Relaxed structures from a DFT study of a regular Ge-Ge bond near the interface of GeO2 on Ge(001) (model 2)

They can include metastable forms and reference structures, such as a clean host or a free molecule. Learned potentials proposed many of the starting structures, and made any amorphous part.

A reaction's end (FGe124H5O64), relaxed in r2SCAN:
194
Lattice="11.3532 0 0 0 11.3532 0 -0.3471 0.6245 28.2975" pbc="T T T"
O 11.107 2.531 0.069
Ge 4.567 4.324 0.085
O 6.165 8.173 0.088
Ge 7.634 1.68 0.175
O 0.622 8.358 0.152
O 3.945 9.767 0.34
O 9.863 10.182 0.859
O 9.538 4.531 1.003
Ge 5.197 8.962 1.333
Ge 2.91 5.709 1.413
Ge 5.853 2.836 1.538
Ge 11.06 9.018 1.527
Ge 8.387 5.733 1.636
Ge 8.707 11.351 1.615
Ge 2.23 0.765 1.749
Ge 0.37 2.458 1.742
Ge 1.369 4.426 2.834
Ge 4.122 7.288 2.842
Ge 9.798 7.327 2.843
Ge 6.904 10.158 2.795
Ge 4.184 1.65 2.943
Ge 1.283 10.229 2.992
Ge 9.916 1.515 3.109
Ge 6.963 4.392 3.064
Ge 11.255 5.872 4.227
Ge 5.574 0.188 4.329
Ge 2.715 8.705 4.291
Ge 8.314 8.699 4.257
Ge 8.454 3.005 4.406
Ge 2.8 3.118 4.361
Ge 5.545 5.918 4.353
Ge 11.26 0.139 4.557
Ge 9.888 4.465 5.746
Ge 1.286 7.286 5.715
Ge 4.161 10.107 5.738
Ge 1.387 1.648 5.79
Ge 6.984 1.603 5.779
Ge 4.148 4.516 5.811
Ge 6.998 7.297 5.767
Ge 9.735 10.069 5.786
Ge 2.773 0.199 7.175
Ge 8.389 0.184 7.204
Ge -0.055 3.056 7.19
Ge 5.579 3.061 7.177
Ge 2.706 5.91 7.195
Ge 8.441 5.872 7.154
Ge 5.575 8.713 7.183
Ge 11.198 8.671 7.161
Ge 1.288 10.138 8.536
Ge 4.168 1.632 8.601
Ge 9.846 1.621 8.585
Ge 1.325 4.471 8.639
Ge 7.011 4.472 8.583
Ge 4.154 7.303 8.606
Ge 9.831 7.261 8.625
Ge 6.983 10.136 8.625
Ge 5.587 0.239 10.017
Ge 2.754 3.044 10.042
Ge 8.433 3.06 9.988
Ge 5.583 5.871 10.021
Ge 2.704 8.738 9.956
Ge 8.4 8.69 10.019
Ge -0.082 11.557 10.009
Ge -0.101 5.866 10.058
Ge 4.116 10.165 11.349
Ge 7.001 1.686 11.421
Ge 1.346 7.317 11.417
Ge 9.846 10.108 11.404
Ge 1.325 1.632 11.466
Ge 9.82 4.444 11.464
Ge 4.182 4.456 11.479
Ge 6.976 7.294 11.468
Ge 8.392 11.547 12.74
Ge -0.087 8.69 12.84
Ge 5.464 8.737 12.775
Ge 2.802 11.571 12.841
Ge -0.101 3.05 12.894
Ge 5.618 3.074 12.938
Ge 2.76 5.915 12.853
Ge 8.418 5.874 12.891
Ge 6.9 10.179 14.095
Ge 9.781 1.548 14.197
Ge 1.409 10.088 14.199
Ge 4.232 1.574 14.332
Ge 1.316 4.555 14.277
Ge 9.938 7.215 14.298
Ge 4.126 7.353 14.329
Ge 7.027 4.503 14.414
Ge 8.242 8.619 15.335
Ge -0.012 11.533 15.489
Ge 2.805 3.124 15.551
Ge 8.449 2.969 15.671
Ge 5.881 6.325 15.747
Ge 2.676 8.704 15.799
Ge 5.681 11.492 15.786
Ge 0.02 5.956 15.884
O 7.115 7.525 16.164
H 3.648 3.971 16.513
O 8.703 9.7 16.652
Ge 1.198 1.816 16.78
Ge 10.171 4.087 16.98
Ge 7.1 1.617 17.165
Ge 4.138 10.109 17.18
Ge 10.32 10.139 17.181
O 5.268 6.195 17.424
Ge 1.141 7.627 17.53
O 0.047 2.923 17.562
O 11.034 8.638 17.772
O 5.926 2.724 18.002
Ge 2.696 0.587 18.272
O 4.786 8.99 18.421
O 9.26 4.324 18.498
O 10.02 11.271 18.5
O 1.34 6.224 18.655
Ge 5.362 7.365 18.738
F 2.039 8.67 18.846
Ge 8.385 0.475 18.914
O 7.391 10.366 18.98
O 3.376 1.981 19.14
H 1.751 9.956 19.308
Ge 5.043 2.399 19.471
O 1.669 10.959 19.549
O 6.855 7.697 19.61
O 4.428 6.441 19.927
O 5.701 0.921 20.146
Ge 9.833 4.181 20.131
H 8.533 1.179 20.258
Ge 1.113 5.812 20.334
Ge 7.308 9.242 20.286
O 10.823 2.756 20.438
O 5.185 3.664 20.64
O 10.738 5.611 20.582
O 1.862 4.235 20.67
O 8.856 8.998 21.037
O 8.426 3.917 21.12
Ge 5.062 5.331 21.122
Ge 1.075 11.229 21.266
Ge 0.89 2.989 21.431
O 10.732 10.988 21.368
O 1.717 1.455 21.535
O 1.621 6.922 21.587
O 6.355 9.975 21.592
Ge 5.733 11.594 21.748
O 6.567 5.87 21.816
O 1.832 9.895 22.043
O 4.043 8.293 22.321
Ge 9.714 9.882 22.272
Ge 7.862 4.891 22.447
O 3.913 5.4 22.437
O 4.17 11.327 22.48
Ge 3.015 6.874 22.635
O 6.501 1.44 22.728
Ge 3.386 9.827 22.83
O 0.364 3.412 23.034
O 9.204 5.848 23.009
O 10.409 8.569 23.177
O 8.777 10.952 23.288
O 7.323 3.93 23.789
Ge 9.351 7.348 23.871
O 7.717 7.994 23.992
Ge 6.697 2.366 24.186
O 0.649 11.14 24.204
O 2.629 6.986 24.342
H 1.367 10.499 24.364
O 3.039 9.773 24.561
O 2.544 2.705 24.743
Ge 0.878 3.243 24.688
Ge 8.451 11.227 24.986
O 7.884 1.522 25.154
O 5.314 2.728 25.169
O 0.679 4.831 25.339
O 10.228 7.102 25.344
O 5.113 8.114 25.343
Ge 3.363 8.218 25.359
Ge 6.815 8.508 25.407
O -0.117 2.117 25.584
O 7.113 10.235 25.553
Ge 0.107 11.741 25.756
Ge 3.779 2.72 25.975
O 9.85 11.077 26.035
Ge 10.776 5.688 26.183
O 9.372 4.69 26.513
O 7.528 7.578 26.7
O 2.514 8.166 26.863
O 3.794 1.274 26.968
O 3.486 4.124 26.985
O 1.262 11.259 26.98
H 6.619 1.816 27.201
O 5.341 6.089 27.621
O 0.2 6.317 27.605
Ge 2.639 11.76 27.989
Ge 9.159 3.876 28.058
Ge 6.593 7.227 28.144
Ge 1.316 7.605 28.058

A reaction's end (FGe124H5O64), relaxed in r2SCAN:
194
Lattice="11.3532 0 0 0 11.3532 0 -0.3471 0.6245 28.2975" pbc="T T T"
O 11.115 2.508 0.056
Ge 4.58 4.294 0.073
O 6.194 8.145 0.088
Ge 7.639 1.649 0.174
O 0.711 8.404 0.184
O 3.988 9.766 0.292
O 9.88 10.159 0.868
O 9.54 4.471 1.039
Ge 5.209 8.944 1.313
Ge 2.92 5.672 1.413
Ge 5.863 2.811 1.536
Ge 11.086 9.009 1.54
Ge 8.404 5.702 1.641
Ge 8.719 11.325 1.617
Ge 2.254 0.741 1.735
Ge 0.383 2.428 1.73
Ge 1.381 4.392 2.837
Ge 4.133 7.263 2.833
Ge 9.824 7.298 2.836
Ge 6.918 10.126 2.796
Ge 4.199 1.623 2.945
Ge 1.304 10.216 3.001
Ge 9.93 1.49 3.108
Ge 6.971 4.367 3.065
Ge 11.269 5.842 4.23
Ge 5.587 0.156 4.33
Ge 2.729 8.677 4.292
Ge 8.336 8.664 4.255
Ge 8.462 2.977 4.406
Ge 2.812 3.086 4.365
Ge 5.556 5.889 4.354
Ge 11.274 0.119 4.563
Ge 9.897 4.435 5.746
Ge 1.302 7.255 5.72
Ge 4.178 10.073 5.742
Ge 1.401 1.622 5.8
Ge 6.996 1.568 5.783
Ge 4.163 4.48 5.816
Ge 7.021 7.258 5.765
Ge 9.757 10.034 5.79
Ge 2.787 0.165 7.179
Ge -0.048 3.029 7.19
Ge 5.588 3.017 7.191
Ge 8.455 5.832 7.168
Ge 2.723 5.876 7.198
Ge 11.219 8.638 7.176
Ge 5.6 8.671 7.176
Ge 8.4 11.496 7.206
Ge 4.177 1.583 8.624
Ge 9.856 1.586 8.578
Ge 1.336 4.439 8.636
Ge 7.02 4.428 8.598
Ge 9.85 7.224 8.639
Ge 4.181 7.265 8.604
Ge 1.315 10.107 8.554
Ge 6.997 10.086 8.629
Ge 2.747 3.005 10.047
Ge 8.435 2.998 9.996
Ge 5.586 5.826 10.035
Ge 8.414 8.648 10.034
Ge 2.755 8.71 9.963
Ge -0.072 11.533 10.009
Ge 5.59 11.514 10.033
Ge -0.067 5.836 10.071
Ge 7.004 1.598 11.424
Ge 9.842 4.392 11.439
Ge 1.409 7.293 11.416
Ge 4.152 10.093 11.427
Ge 9.871 10.08 11.402
Ge 1.332 1.589 11.489
Ge 4.167 4.407 11.485
Ge 6.984 7.245 11.48
Ge 8.436 5.804 12.848
Ge 0.005 8.712 12.807
Ge 8.4 11.475 12.771
Ge -0.107 3.013 12.909
Ge 5.568 2.959 12.898
Ge 2.804 5.907 12.893
Ge 5.504 8.652 12.879
Ge 2.8 11.526 12.878
Ge 9.955 7.257 14.144
Ge 9.769 1.506 14.222
Ge 6.931 10.135 14.195
Ge 6.987 4.394 14.274
Ge 1.31 4.548 14.266
Ge 1.424 10.083 14.29
Ge 4.2 1.516 14.392
Ge 4.163 7.274 14.477
Ge 8.312 8.53 15.352
Ge 8.313 2.89 15.614
Ge 2.752 3.109 15.577
Ge -0.058 11.506 15.576
Ge -0.142 5.933 15.767
Ge 5.998 6.103 15.755
Ge 5.63 11.388 15.848
O 7.437 7.115 15.937
Ge 2.713 8.701 15.898
H 3.58 3.951 16.56
Ge 0.972 2.001 16.784
Ge 9.877 4.204 16.88
O 8.841 9.273 16.866
Ge 6.999 1.576 17.192
Ge 1.039 7.492 17.312
Ge 4.413 9.758 17.3
Ge 10.348 10.069 17.285
F 3.311 0.509 17.414
O -0.182 3.137 17.475
O 5.908 5.618 17.483
O 5.226 8.156 17.47
O 5.831 2.656 18.044
O 0.036 8.81 17.97
O 9.049 4.45 18.429
O 9.928 11.221 18.546
Ge 2.21 1.241 18.634
Ge 5.728 6.957 18.619
O 1.642 6.634 18.758
H 4.179 10.1 18.763
Ge 8.283 11.768 18.92
O 7.27 10.302 18.964
O 3.288 2.396 19.383
Ge 5.018 2.442 19.57
O 1.75 11.2 19.591
O 6.977 7.609 19.677
O 4.602 6.291 19.805
Ge 9.737 4.368 20.024
O 5.514 0.869 20.167
O 10.663 5.846 20.244
H 8.405 1.091 20.284
Ge 1.057 5.978 20.277
Ge 7.319 9.203 20.308
O 10.702 2.952 20.456
O 1.706 4.366 20.595
O 5.389 3.643 20.77
O 8.321 4.157 21.005
O 8.887 9.084 21.028
Ge 5.078 5.309 21.175
Ge 1.083 11.336 21.217
O 10.735 11.073 21.378
Ge 0.772 3.154 21.466
O 1.496 6.98 21.644
O 6.311 9.93 21.573
O 1.558 1.613 21.657
Ge 5.707 11.558 21.769
O 6.454 5.915 22.065
O 1.808 10.01 22.053
O 3.769 5.392 22.318
O 3.957 8.299 22.299
Ge 9.757 9.946 22.281
Ge 7.851 4.955 22.473
Ge 2.936 6.884 22.629
O 4.216 11.308 22.635
O 6.556 1.417 22.672
Ge 3.331 9.838 22.857
O 9.233 5.901 22.954
O 0.36 3.687 23.071
O 10.432 8.606 23.167
O 8.774 10.952 23.321
O 7.487 3.856 23.768
Ge 9.383 7.381 23.856
O 7.74 7.998 23.994
Ge 6.713 2.349 24.138
O 0.564 11.085 24.212
O 2.639 6.923 24.354
H 1.246 10.408 24.361
O 2.963 9.712 24.58
O 2.51 2.704 24.735
Ge 0.864 3.296 24.7
O 5.282 2.778 25.03
Ge 8.441 11.217 25.018
O 7.818 1.491 25.182
O 10.269 7.097 25.315
O 5.113 8.107 25.317
Ge 3.36 8.172 25.362
Ge 6.818 8.486 25.406
O -0.169 2.121 25.48
O 0.719 4.812 25.52
O 7.117 10.207 25.586
Ge 0.085 11.76 25.748
Ge 3.791 2.719 25.922
O 9.828 11.116 26.088
Ge 10.76 5.708 26.228
O 9.348 4.715 26.539
O 7.533 7.536 26.686
O 3.829 1.272 26.918
O 2.541 8.093 26.882
O 3.521 4.11 26.956
O 1.266 11.324 26.964
H 6.616 1.787 27.203
O 5.355 6.066 27.625
O 0.102 6.394 27.666
Ge 2.676 11.767 27.956
Ge 9.16 3.849 28.061
Ge 6.615 7.195 28.142
Ge 1.323 7.595 28.082

A reaction's end (FGe124H5O64), relaxed in HSE06:
194
Lattice="11.3532 0 0 0 11.3532 0 -0.3471 0.6245 28.2975" pbc="T T T"
O 11.114 2.507 0.097
Ge 4.575 4.326 0.113
Ge 7.646 1.676 0.196
O 6.226 8.173 0.162
O 0.655 8.366 0.193
O 3.996 9.807 0.36
O 9.848 10.157 0.903
O 9.542 4.502 1.04
Ge 2.902 5.706 1.409
Ge 5.212 8.966 1.355
Ge 11.066 9.013 1.545
Ge 5.864 2.833 1.557
Ge 8.402 5.721 1.641
Ge 8.706 11.341 1.635
Ge 2.253 0.756 1.764
Ge 0.384 2.437 1.761
Ge 1.374 4.416 2.841
Ge 4.115 7.283 2.844
Ge 6.906 10.153 2.821
Ge 9.808 7.315 2.854
Ge 4.197 1.648 2.962
Ge 1.288 10.224 3.003
Ge 9.922 1.501 3.125
Ge 6.972 4.392 3.077
Ge 11.259 5.856 4.236
Ge 5.575 0.18 4.349
Ge 2.713 8.693 4.3
Ge 8.319 8.685 4.266
Ge 8.456 2.994 4.414
Ge 2.805 3.11 4.368
Ge 5.542 5.912 4.355
Ge 11.265 0.126 4.57
Ge 1.289 7.269 5.723
Ge 4.16 10.09 5.745
Ge 1.393 1.636 5.794
Ge 6.989 1.59 5.791
Ge 9.893 4.447 5.752
Ge 4.153 4.505 5.818
Ge 7 7.281 5.77
Ge 9.741 10.049 5.795
Ge 2.772 0.181 7.179
Ge 8.39 0.161 7.208
Ge -0.054 3.035 7.192
Ge 5.578 3.043 7.185
Ge 8.439 5.85 7.154
Ge 2.706 5.891 7.201
Ge 5.577 8.694 7.184
Ge 11.202 8.651 7.171
Ge 1.293 10.119 8.544
Ge 4.166 1.609 8.606
Ge 9.85 1.595 8.582
Ge 1.325 4.447 8.64
Ge 7.012 4.451 8.589
Ge 9.829 7.236 8.625
Ge 4.157 7.282 8.606
Ge 6.98 10.113 8.628
Ge 2.747 3.015 10.044
Ge 8.431 3.026 9.982
Ge 5.577 5.845 10.023
Ge 2.717 8.719 9.959
Ge 8.392 8.658 10.014
Ge -0.088 11.532 10.012
Ge 5.582 11.565 10.02
Ge -0.104 5.839 10.055
Ge 6.999 1.654 11.418
Ge 1.351 7.29 11.4
Ge 4.13 10.133 11.369
Ge 9.835 10.075 11.395
Ge 1.321 1.6 11.47
Ge 4.176 4.424 11.476
Ge 9.819 4.407 11.453
Ge 6.968 7.267 11.469
Ge 8.382 11.508 12.736
Ge 2.761 5.896 12.841
Ge -0.082 8.662 12.813
Ge 5.485 8.712 12.809
Ge 2.79 11.53 12.845
Ge -0.111 3.017 12.893
Ge 5.609 3.034 12.93
Ge 8.396 5.82 12.868
Ge 6.918 10.159 14.147
Ge 9.775 1.5 14.185
Ge 9.905 7.194 14.232
Ge 1.38 10.056 14.197
Ge 4.219 1.541 14.321
Ge 1.332 4.515 14.253
Ge 4.125 7.315 14.333
Ge 7.007 4.463 14.407
Ge 8.266 8.573 15.364
Ge 2.807 3.095 15.546
Ge -0.025 11.506 15.5
Ge 8.392 2.884 15.642
Ge -0.111 5.831 15.794
Ge 5.875 6.279 15.751
Ge 2.644 8.65 15.778
Ge 5.633 11.453 15.802
O 7.126 7.458 16.12
H 3.659 3.952 16.491
Ge 1.227 1.775 16.777
O 8.822 9.443 16.778
Ge 10.112 3.971 16.954
Ge 7.041 1.583 17.192
Ge 4.009 10.116 17.165
Ge 10.377 10.107 17.234
Ge 1.023 7.451 17.294
O 5.301 6.177 17.438
O 0.068 2.914 17.513
O -0.034 8.75 17.864
O 5.891 2.691 18.026
Ge 2.58 0.515 18.365
O 4.553 8.864 18.427
O 9.229 4.268 18.453
O 9.964 11.261 18.479
O 1.636 6.638 18.749
Ge 5.348 7.308 18.772
Ge 8.344 0.45 18.923
O 7.339 10.354 19.004
O 3.384 1.898 19.149
O 1.425 11.073 19.425
Ge 5.019 2.357 19.503
O 6.798 7.75 19.641
H 4.202 9.571 19.609
O 4.427 6.4 19.95
Ge 9.838 4.257 20.081
O 5.772 0.971 20.235
H 8.528 1.187 20.241
O 10.752 5.737 20.274
Ge 1.14 5.916 20.273
Ge 7.32 9.267 20.348
F 3.946 10.235 20.292
O 10.818 2.866 20.476
O 1.832 4.308 20.523
O 5.118 3.651 20.638
O 8.417 4.037 21.045
O 8.884 9.052 21.045
Ge 1.068 11.275 21.115
Ge 5.007 5.29 21.168
Ge 0.939 3.057 21.392
O 10.73 11.063 21.411
O 1.684 1.504 21.553
O 1.565 6.909 21.64
O 6.423 10.014 21.664
Ge 5.729 11.603 21.82
O 6.495 5.825 21.884
O 1.811 10.011 22.024
Ge 9.754 9.934 22.293
Ge 7.863 4.911 22.437
O 3.832 5.389 22.442
O 3.975 8.292 22.36
Ge 2.968 6.876 22.677
O 4.268 11.325 22.717
O 6.522 1.47 22.763
Ge 3.343 9.865 22.8
O 9.199 5.916 22.904
O 0.532 3.6 22.993
O 10.396 8.589 23.184
O 8.805 10.95 23.35
O 7.453 3.907 23.785
Ge 9.34 7.366 23.845
O 7.697 7.967 24.008
Ge 6.734 2.388 24.21
O 0.605 11.043 24.262
O 2.646 6.948 24.392
H 1.352 10.435 24.404
O 2.957 9.735 24.531
Ge 0.936 3.279 24.653
O 2.591 2.736 24.76
Ge 8.473 11.24 25.035
O 7.864 1.516 25.208
O 5.359 2.82 25.18
O 10.199 7.056 25.308
O 0.693 4.817 25.398
Ge 3.35 8.232 25.356
O 5.1 8.178 25.384
Ge 6.812 8.512 25.414
O -0.08 2.12 25.464
O 7.164 10.217 25.596
Ge 0.124 11.76 25.761
Ge 3.825 2.75 25.979
O 9.858 11.156 26.1
Ge 10.772 5.684 26.183
O 9.384 4.685 26.553
O 7.512 7.569 26.703
O 2.518 8.177 26.875
O 3.831 1.306 26.973
O 3.515 4.124 27.017
O 1.275 11.353 27.015
H 6.628 1.806 27.226
O 0.169 6.365 27.592
O 5.343 6.104 27.68
Ge 1.316 7.611 28.047
Ge 2.685 11.788 27.991
Ge 9.179 3.864 28.086
Ge 6.612 7.227 28.157

A reaction's end (FGe124H5O64), relaxed in HSE06:
194
Lattice="11.3532 0 0 0 11.3532 0 -0.3471 0.6245 28.2975" pbc="T T T"
O 11.133 2.496 0.077
Ge 4.599 4.337 0.142
O 6.251 8.149 0.145
Ge 7.665 1.664 0.196
O 0.776 8.471 0.222
O 4.046 9.808 0.318
O 9.884 10.16 0.896
O 9.564 4.463 1.06
Ge 5.247 8.964 1.333
Ge 2.927 5.733 1.381
Ge 5.893 2.827 1.559
Ge 8.436 5.705 1.637
Ge 11.106 9.03 1.553
Ge 8.741 11.337 1.634
Ge 0.417 2.427 1.738
Ge 2.286 0.743 1.75
Ge 1.409 4.411 2.808
Ge 4.149 7.282 2.829
Ge 9.851 7.302 2.831
Ge 6.943 10.137 2.807
Ge 4.231 1.628 2.952
Ge 1.323 10.225 3.014
Ge 9.964 1.492 3.118
Ge 7.005 4.38 3.076
Ge 11.293 5.834 4.215
Ge 8.357 8.661 4.248
Ge 5.607 0.154 4.335
Ge 2.837 3.097 4.345
Ge 5.567 5.896 4.344
Ge 2.745 8.674 4.288
Ge 8.49 2.973 4.404
Ge -0.054 0.119 4.574
Ge 9.933 4.419 5.734
Ge 1.325 7.238 5.706
Ge 4.199 10.055 5.728
Ge 1.438 1.62 5.787
Ge 7.027 1.558 5.774
Ge 4.188 4.475 5.804
Ge 7.038 7.254 5.754
Ge 9.779 10.02 5.78
Ge 8.474 5.811 7.134
Ge -0.02 3.005 7.179
Ge 5.613 3.003 7.168
Ge 2.737 5.854 7.186
Ge 11.239 8.613 7.154
Ge 5.612 8.658 7.17
Ge 2.812 11.492 7.157
Ge 8.423 11.476 7.193
Ge 1.333 10.077 8.528
Ge 4.217 1.543 8.583
Ge 9.888 1.552 8.562
Ge 1.363 4.403 8.628
Ge 7.053 4.404 8.57
Ge 4.194 7.238 8.587
Ge 9.869 7.188 8.602
Ge 7.019 10.068 8.614
Ge 2.756 8.672 9.942
Ge 2.779 2.931 10
Ge 8.468 2.972 9.967
Ge -0.072 5.789 10.041
Ge 5.612 5.792 9.997
Ge 8.43 8.601 9.988
Ge -0.06 11.479 9.994
Ge 5.635 11.513 10.022
Ge 7.067 1.592 11.428
Ge 4.224 4.316 11.407
Ge 9.854 4.347 11.44
Ge 1.385 7.239 11.379
Ge 7.009 7.211 11.442
Ge 9.866 10.013 11.372
Ge 4.176 10.073 11.358
Ge 1.352 1.537 11.451
Ge 2.794 5.766 12.739
Ge 8.42 5.753 12.846
Ge -0.054 8.614 12.795
Ge 5.536 8.646 12.794
Ge 8.446 11.433 12.761
Ge 2.819 11.464 12.823
Ge -0.081 2.947 12.883
Ge 5.651 2.97 12.909
Ge 9.868 1.406 14.226
Ge 1.359 4.46 14.219
Ge 4.202 7.108 14.199
Ge 9.919 7.14 14.199
Ge 1.441 9.964 14.184
Ge 6.942 10.112 14.166
Ge 4.253 1.477 14.29
Ge 7.061 4.378 14.401
Ge 8.286 8.505 15.364
Ge 2.876 3.074 15.502
Ge 8.408 2.765 15.645
Ge 2.693 8.373 15.58
Ge 0.117 11.439 15.577
Ge 5.908 6.179 15.749
Ge -0.108 5.766 15.755
Ge 5.604 11.383 15.812
O 7.125 7.4 16.103
H 3.748 3.95 16.415
Ge 1.34 1.799 16.831
O 8.892 9.328 16.79
Ge 10.133 3.896 16.913
Ge 4.006 9.824 16.936
Ge 6.993 1.532 17.234
Ge 1.061 7.38 17.223
Ge 10.424 10.039 17.243
H 2.716 10.623 17.304
O 5.281 6.114 17.416
O 0.113 2.889 17.53
O 0.086 8.723 17.844
O 5.845 2.648 18.072
O 4.513 8.823 18.323
O 9.209 4.202 18.377
O 9.969 11.181 18.485
O 1.674 6.581 18.687
Ge 5.267 7.306 18.715
Ge 2.606 1.049 18.786
F 4.158 11.525 18.755
Ge 8.362 0.418 18.931
O 7.279 10.38 19.021
O 3.382 2.399 19.616
O 6.723 7.725 19.607
O 1.5 11.358 19.631
Ge 5.125 2.534 19.664
O 4.368 6.432 19.938
Ge 9.674 4.467 20.024
O 10.635 5.924 20.073
H 8.604 1.17 20.227
Ge 1.025 5.969 20.194
Ge 7.184 9.248 20.321
O 5.989 1.255 20.492
O 1.566 4.323 20.512
O 5.434 3.872 20.708
O 10.468 3.102 20.784
O 8.134 4.583 20.777
O 8.719 9.02 21.081
Ge 4.97 5.443 21.234
Ge 0.884 11.376 21.263
O 10.544 11.055 21.376
Ge 0.68 3.217 21.554
O 1.383 6.936 21.601
O 6.222 9.974 21.607
O 1.317 1.626 21.812
Ge 5.594 11.579 21.823
O 1.559 9.978 22.033
O 3.888 11.283 22.002
O 6.303 6.004 22.217
O 3.801 8.293 22.184
Ge 9.62 9.902 22.293
Ge 7.705 4.993 22.404
O 3.642 5.399 22.358
Ge 2.802 6.895 22.606
Ge 3.168 9.849 22.642
O 0.546 3.89 23.148
O 9.082 5.818 23.074
O 10.332 8.556 23.129
O 6.008 0.978 23.323
O 7.398 3.564 23.334
O 8.719 10.938 23.376
Ge 9.308 7.348 23.869
O 7.705 8.044 24.027
Ge 6.639 2.31 24.237
O 2.569 7.056 24.328
O 0.589 11.067 24.262
O 3.051 9.834 24.413
H 1.371 10.511 24.399
O 2.616 2.78 24.796
Ge 0.972 3.373 24.754
Ge 8.445 11.268 25.066
O 7.878 1.565 25.213
O 5.414 3.011 25.264
O 10.259 7.069 25.28
Ge 3.347 8.312 25.277
O -0.076 2.167 25.448
O 5.089 8.2 25.353
Ge 6.801 8.548 25.434
O 0.781 4.836 25.653
O 7.172 10.238 25.696
Ge 0.125 11.812 25.756
Ge 3.857 2.798 26.015
O 9.862 11.206 26.097
Ge 10.783 5.742 26.25
O 9.387 4.736 26.576
O 7.509 7.547 26.675
O 2.488 8.271 26.783
O 3.885 1.319 26.958
O 1.32 11.405 26.969
O 3.486 4.128 27.082
H 6.645 1.772 27.239
O 5.373 6.083 27.67
O 0.089 6.523 27.653
Ge 1.357 7.684 28.02
Ge 2.729 11.797 27.969
Ge 9.194 3.852 28.08
Ge 6.642 7.203 28.149
